When an unsupported c-HfO2(111) film (P-43m, 5 cation layers) (at -3% biaxial strain, bare, held to its symmetry) is calculated with r²SCAN+rVV10 (remark: not checked against measurements; keeps its phase only while its symmetry is held), the average bond length of 3-fold coordinated O at the negative polar surface is 2.17 Å, the Bader charge averaged over O atoms bound to 3 cations on the face with negative polarization charge is -1.34 e, the average bond length of 4-fold coordinated O at the negative polar surface is 2.17 Å and the Bader charge averaged over O atoms bound to 4 cations on the face with negative polarization charge is -1.34 e.
We ran r²SCAN+rVV10 on a free-standing (011) slab of monoclinic (P21/c) Hf0.5Zr0.5O2 with 8 cation layers (alternating Hf and Zr planes, 3 H2O adsorbed per 38 Å² cell on each surface) (remark: not checked against measurements; sensitive to the arrangement of H) and found that its average metal–oxygen bond distance for O bonded to 3 cations on the side with the lower vacuum level is 2.08 Å, its mean Bader charge on O atoms coordinated by 3 cations on the lower-vacuum-level face is -1.30 e, its average cation–OH bond length for OH coordinated to 1 cation on the lower-vacuum-level face is 2.10 Å, its average net Bader charge of OH with 1 cation neighbor at the lower-vacuum-level surface is -0.70 e, its mean length of the bonds from μ_2-OH to cations on the lower-vacuum-level face is 2.15 Å and its average Bader charge q(OH) at sites with 2 nearest-neighbour cations on the face of lower vacuum level is -0.69 e.
When a t-ZrO2 (101) slab in vacuum (P42/nmc, 2 cation layers) ((a, b, c) = (3.6, 3.6, 5.2) Å for indexing, 2:1 F-for-O exchange on both faces, 4 O replaced per face per 45 Å² cell) is calculated with r²SCAN+rVV10 (remark: not checked against measurements; the film left that phase as it relaxed, and what it became depends on the search; the phase may yet survive in DFT), the average bond length of 3-fold coordinated surface O is 2.10 Å and the avg. Bader charge of surface O (CN = 3) is -1.30 e.